According to one-shot HSE06 on r2SCAN+rVV10 orbitals and geometries, a freestanding HfO₂ membrane with (111) faces and 10 cation layers, derived from the polar oIII polymorph (Pca2_1) (polar along c, both faces bare) (remark: not checked against measurements; includes the effect of the field from its faces' net charge) has a surface excess energy per unit area relative to the parent crystal, averaged over both sides of 1.516 J/m2 and an energy measured from that of the bulk P21/c monoclinic structure of 284.4 meV per cation. According to r2SCAN on r2SCAN+rVV10 geometries, a free-standing (0001) film of 4 cation layers cut from hexagonal (P-3m1) La2O3 (indexed on a 3.9 × 3.9 × 6.1 Å cell, 2×2 cell, with 3 HF taken up on each face per 53 Å² cell) (remark: not checked against measurements; the film left that phase as it relaxed, and what it became depends on the search; the phase may yet survive in DFT) has a surface excess energy per unit area relative to the parent crystal and gaseous HF at 0 K, averaged over both sides of -1.222 J/m2, an energy referenced to the bulk hexagonal (P-3m1) phase and gaseous HF at 0 K of -509.6 meV per cation and an integral adsorption energy per HF, starting from the uncovered film (negative for exothermic uptake) of -2.239 eV. At the r2SCAN+rVV10 level, a free-standing (111) film of 10 cation layers cut from polar orthorhombic (Pca21) Hf0.5Zr0.5O2 (polar axis c, Hf and Zr in alternate planes, bare) (remark: not checked against measurements; includes the effect of the field from its faces' net charge) shows a surface excess energy per unit area relative to the parent crystal, averaged over both sides of 1.818 J/m2 and an energy measured from that of the bulk P21/c monoclinic structure of 296.2 meV per cation. According to PBEsol on r2SCAN+rVV10 geometries, a (0001) slab in vacuum with 6 cation layers cleaved from bulk wurtzite ZnO (space group P6_3mc) (2×2 surface unit cell (36 Å²) with 4 each of OH⁻ and H⁺ adsorbed on the positive and negative sides, respectively) (remark: not checked against measurements; unsure, as the film's gap is nearly or fully closed in r2SCAN+rVV10; without spin, though a triplet is lower in r2SCAN+rVV10; includes the effect of the field from its faces' net charge) has a surface excess energy per unit area relative to the parent crystal and gaseous H₂O at 0 K, averaged over both sides of 1.076 J/m2 and an energy with respect to bulk wurtzite (P63mc) and gas-phase H₂O at 0 K of 202.3 meV per cation. At the HSE06 on r2SCAN+rVV10 geometries level, the 2-cation-layer free-standing (001) slab of α-PbO₂-structured TiO₂ (Pbcn) (indexed with a = 4.5 Å, b = 5.5 Å, c = 4.9 Å, no adsorbates) (remark: not checked against measurements; the film left that phase as it relaxed, and what it became depends on the search) shows a surface excess energy per unit area relative to the parent crystal, averaged over both sides of 0.788 J/m2. According to r2SCAN on r2SCAN+rVV10 geometries, the 16-cation-layer free-standing (110) slab of NaCl-type GaN (Fm-3m) (uncovered surfaces) (remark: not checked against measurements; the film's outer layers changed phase) has a surface excess energy per unit area relative to the parent crystal, averaged over both sides of 0.727 J/m2, a total energy minus that of bulk wurtzite (B4, P63mc) of 1000.8 meV per cation and an absolute value of the vacuum-level discontinuity across the film of 0.00 eV.